Compound & Case & Theory & Remark & Result \\
\hline
step from cyclo[C(C(CH2)2)CCHC(CH3)CHCH]* and O* (initial state) to cyclo[C(C(CH)(CH2))CCHC(CH3)CHCH]* and OH* (final state) on the Ru(10-15) facet & - & rev-vdW-DF2 & this method missed its lab check & barrier height from the separately adsorbed reactants 1.39 eV \\
Si-site Cl at the Σ11 symmetric tilt grain boundary with (113) boundary plane and [1-10] tilt axis in fluorite NiSi2 & substituting on the most compressed Si site, one solute atom per 0.72 nm² & r2SCAN & not checked against measurements; the solute relaxes over 1 Å off that site & bulk-to-segregation-site energy difference for the solute, substitutional in bulk NiSi2 as reference (negative = exothermic segregation) -0.81 eV \\
Si–O scission in SiO2 by F⁻(aq) with NH4⁺(aq) (cluster model: Si(OH)3-OSiH3) & 3 further explicit waters, etchant at 1 mol/L, its parts already together, associative path & LC-ωPBE-D3(BJ)/SMD//B3LYP-D4 & this method missed its lab check; the change with temperature is unreliable & log₁₀(k_TST/s⁻¹) per bond (80 °C, [preassociated etchant] = 1 M) 1.1 \\
wurtzite AlN alloyed with Ca and Ti at 8.33% and 8.33% of the cation sites, respectively & (0001) film at +3% biaxial strain, one quasi-random Al40Ca4Ti4N48 cell & LDA & the same calculation in r2SCAN+rVV10 missed its lab check & kt² 25.3 % \\
hydroxylated m-ZrO2(-111) surface (4.5 bridging OH/nm²) & reaction HfCp2Me2 → Hf(C5H5)2Me* + Me* (HfCp2Me2 = bis(cyclopentadienyl)dimethylhafnium), 1.33 nm² cell, gas at 10 Pa & transition-state theory on optB88-vdW//r2SCAN+rVV10 & r2SCAN+rVV10 missed its lab check on sticking probabilities; a lower path may exist; includes a rearrangement of the surface; the product can fall back, so it assumes a further step that takes 1 s; with estimated vibrations & log10(net TOF / s⁻¹) at 150 °C, without competing reactions -0.2; log10(net TOF / s⁻¹) at 250 °C, without competing reactions -3.1; log10(net TOF / s⁻¹) at 350 °C, without competing reactions -5.1; log10(net TOF / s⁻¹) at 450 °C, without competing reactions -6.5 \\
gas-phase reaction InH2Et → InH2 + Et & - & PBE0-D3(BJ) & not checked against measurements & reaction enthalpy for bond cleavage at 298 K 235.2 kJ mol⁻¹; ΔS_rxn at 298 K and 1 bar 165 J/(mol K) \\
amorphous In-Ga-Zn-O (In:Ga:Zn = 1:1:4) & Zn atom (bonded to 4 O; 2.64 Å from the defect) at interstitial H (charge -1; as a hydroxyl; nearest metals Ga at 2.5 Å, Zn at 2.6 Å, Zn at 2.6 Å, In at 2.6 Å and Zn at 2.7 Å) & HSE06 on r2SCAN geometries & such values missed their lab check; a learned potential made the glass; it may ionize in a larger cell; metals trap two of the electrons, and in HSE06 such forms are almost never as stable as charge +1; the sign means little, as η is near 1 & QCC C_Q for Zn-67 24.2 MHz \\
amorphous In-Ga-Zn oxide (In:Ga:Zn = 3:1:1) & Ga atom (bonded to 4 O at 1.81 to 1.91 Å), defect-free, quenched sample 2 & LAK on r2SCAN geometries & such values missed their lab check; a learned potential made the glass & C_Q (e²qQ/h) of ⁷¹Ga -14.6 MHz \\